Calculated properties

Q: What does harmonic transition-state theory on r2SCAN+rVV10//rev-vdW-DF2 give for the elementary step CH<sub>3</sub>O* → HCHO* + H* at the Co/Si-terminated (110) surface of CoSi<sub>2</sub> (remark: the same calculation in rev-vdW-DF2 missed its lab check on barriers; the barrier may be too low, as DFT didn't follow the whole path)?
A: The 200 °C forward rate constant, log10(k/s⁻¹) is -0.3, the 300 °C forward rate constant, log10(k/s⁻¹) is 1.8, the 400 °C forward rate constant, log10(k/s⁻¹) is 3.3 and the log₁₀(k_−1/s⁻¹), reverse step, per site with θ = 1 for each reacting adsorbate, T = 300 °C is 3.5.

Q: What does CCSD(T)//ωB97X-D3(BJ) give for gaseous BHI2 (name: diiodoborane)?
A: The vertical IP is 9.54 eV.

Q: What does r2SCAN+rVV10 on rescaled rev-vdW-DF2 geometries give for substitutional F at a site 3.7 Å below the Rh(100) surface (remark: the same calculation in rev-vdW-DF2 missed its lab check on pure metals)?
A: The F_Rh defect formation energy with chemical potentials fixed by gas-phase HF minus ½ H<sub>2</sub> for F and the elemental solid for Rh is 3.58 eV.

Task: estimate the DFT-PBEsol result for the band of the O-H stretch of hydrogen-bonded OH bonded to Si (one mode per cell) at the reacting site after the step O-H* + InMe3 → O-InMe2* + CH4 on Q³ α-cristobalite SiO<sub>2</sub>(101) surface (4.9 SiOH nm⁻²) (1.6 nm² cell) (remark: such values missed their lab check in r2SCAN+rVV10; the product may have lower forms).
Answer: ω<sub>harm</sub> 3193 cm^-1